Simulation summary

compound, symmetry, theory, result
Nb2Se3S3, Pm, rev-vdW-DF2, crystal density 5.44 g/cm³; electronic DOS g(E_F) 0.313 per eV per atom
VO2F, P1, r²SCAN, crystal density 3.41 g/cm³; atomization energy per atom 5.45 eV/atom